Q: What does DFT-r2SCAN give for Sn4PtIr3 [P63/mmc, No. 194]?
A: The atomic volume is 19.6 Å³ per atom.